When Mg16Al12Sb (Cm) is calculated with r²SCAN, the formation energy is -0.01 eV/atom.